Calculated properties

| crystal | space group | case | theory | remark | result |
|---|---|---|---|---|---|
| triclinic ZnCu2SiTe4 | P1, triclinic | - | PBE0 | - | median energy of optical excitations 5.174 eV |
| cubic CaNaAs | F-43m, cubic | on the lattice of NaCaP | HSE06+BSE | - | median energy of optical excitations 4.124 eV |
| cubic trisilver phosphate | P-43n, cubic | - | revTPSS | - | median energy of optical excitations 6.581 eV |
| monoclinic PbSn3O8 | Pm, monoclinic | - | DFT-PBEsol | doubtful: two programs disagree under PBEsol | median energy of optical excitations 6.898 eV |
| Ge3Si3C2 | Pmm2 | -3.6% uniaxial strain along [001] | TASK | - | median energy of optical excitations 5.211 eV |
| cubic xenon | Im-3m, cubic | - | r2SCAN+D3(BJ) | - | median energy of optical excitations 10.70 eV |
| Ga2SeSTe | Cc | - | DFT (LDA) | - | median energy of optical excitations 4.609 eV |
| Cd2Mg2Se3Te | P3m1 | - | HSE06+BSE | - | median energy of optical excitations 4.717 eV |
| trigonal MgPbSrH6 | P3m1, trigonal | - | DFT-PBEsol | - | median energy of optical excitations 4.008 eV |
| rhombohedral SbN9 | R-3, rhombohedral | at 2 GPa | MS1 | - | median energy of optical excitations 5.832 eV |
| monoclinic BiInSb2S3Te3 | Cm, monoclinic | Cm order with 67% unlike pairs | HSE06+D3(BJ) | - | median energy of optical excitations 2.568 eV |
| double perovskite barium magnesium tungstate | - | - | DFT-PBEsol | - | median energy of optical excitations 8.136 eV |
| trigonal Al6NP4As | P3m1, trigonal | - | DFT-r2SCAN | - | median energy of optical excitations 5.387 eV |
| orthorhombic ytterbium diiodide | Pnnm, orthorhombic | +5.4% shear strain between [001] and [100] | MS2 | 4f levels left out | median energy of optical excitations 7.187 eV; elastic strain energy 3.078 meV/atom; shear stress σs 0.461 GPa |
| trigonal NiRbO6I | P312, trigonal | at 6 GPa | HSE06+BSE | - | median energy of optical excitations 5.434 eV |
| SnS2O8 | C2/m | - | rev-vdW-DF2 | - | median energy of optical excitations 10.19 eV |
| tetragonal SnRaLiNaS4 | I-4, tetragonal | - | DFT-PBEsol | - | median energy of optical excitations 5.824 eV |
| Tl2ZnF4 | I4/mmm | -2% biaxial strain in the (001) plane | DFT-PBEsol | - | median energy of optical excitations 7.011 eV; elastic strain energy 4.208 meV/atom; ⟨σ∥⟩ (tension positive) -1.831 GPa |
| Hf2Fe2Ir2AlGa | P-4m2 | - | mTASK | - | median energy of optical excitations 2.591 eV |
| Cd2Bi2O7 | C2/m | - | MS2 | - | median energy of optical excitations 2.698 eV |
| HRhS2 | Pmn21 | - | TASK | - | median energy of optical excitations 2.397 eV |
| SrPbZn2O2S2 | P3m1 | +2.4% uniaxial strain along [11-20] | r2SCAN+rVV10 | - | median energy of optical excitations 6.196 eV; elastic strain energy 2.785 meV/atom; longitudinal stress in uniaxial tension (+) or compression (−) 1.926 GPa |
| cubic elemental phosphorus | Pa-3, cubic | - | rev-vdW-DF2 | - | median energy of optical excitations 3.230 eV |
| InGaCl6 | C2 | - | HSE06+BSE | - | median energy of optical excitations 8.734 eV |
| 2H delafossite silver aluminium oxide | - | +2.4% biaxial strain in the (11-20) plane, other dimensions held | DFT-PBEsol | - | median energy of optical excitations 4.532 eV; elastic strain energy 16.54 meV/atom; ⟨σ∥⟩ (tension positive) 9.829 GPa |
| rhombohedral PtN2O2 | R-3m, rhombohedral | +1.2% uniaxial strain along [1-100] | rev-vdW-DF2 | - | median energy of optical excitations 4.540 eV; elastic strain energy 1.003 meV/atom; longitudinal stress in uniaxial tension (+) or compression (−) 2.145 GPa |
| orthorhombic ordered In0.25Al0.75As0.75P0.25 | Amm2, orthorhombic | - | revTPSS | - | median energy of optical excitations 4.342 eV |
| tetragonal CuSrSeF | P4/nmm, tetragonal | +1.5% biaxial strain in the (001) plane | MS2 | - | median energy of optical excitations 5.658 eV |
| rhombohedral ordered Cs0.5Li0.5O4Br0.5Cl0.5 | R3m, rhombohedral | - | DFT-r2SCAN | - | median energy of optical excitations 11.51 eV |
| BiInO3 | Pna21 | +0.75% biaxial strain in the (100) plane | DFT-r2SCAN | - | median energy of optical excitations 6.440 eV; elastic strain energy 0.434 meV/atom; ⟨σ∥⟩ (tension positive) 0.919 GPa |
| orthorhombic AlGa2N2P | Imm2, orthorhombic | +1% biaxial strain in the (010) plane | mBJ | - | median energy of optical excitations 6.882 eV |
| tetragonal ordered MgSn0.5Si0.5N2 | I-42m, tetragonal | -0.5% uniaxial strain along [001] | vdW-DF2 | - | median energy of optical excitations 7.188 eV |